Simulation summary

Crystal; Symmetry; Case; Method; Remark; Result
Al₂O₃(0001) (α phase, clean surface); -; "surface Al atom (bonded to 3 O, and to O of the adsorbate; 0.2 Å above the adsorbate-free surface's top heavy atom) beside reacted SiMe3(OH) (split into C2H7OSi (on Al and O) and CH3 (on Al)), surface concentration Γ = 0.73 nm⁻²"; r²SCAN on r²SCAN+rVV10 geometries; other products may be lower; "Bader effective charge of aluminum in the ground state 2.47 e; final-state Bader charge of Al, including the core-hole charge 2.97 e"
wurtzite AlN; P63mc; interstitial Al, charge +1, atom: Al with 4 N at 1.84 to 1.97 Å and 1 Al at 2.49 Å, bonded to the defect's own Al; r2SCAN; -; "ground-state partial charge on aluminum from Bader analysis 2.39 e; change in Al Bader charge relative to the perfect crystal -0.01 e"
bare NiAl(110) surface; -; "surface Al atom (bonded to 6 Ni and 4 Al, and to O of the adsorbate; level with the adsorbate-free surface's top heavy atom) beside intact adsorbed hexafluoroacetylacetone (enol), surface concentration Γ = 1.08 nm⁻²"; r²SCAN on r²SCAN+rVV10 geometries; -; "Bader effective charge of aluminum in the ground state 1.85 e; final-state Bader charge of Al, including the core-hole charge 0.48 e"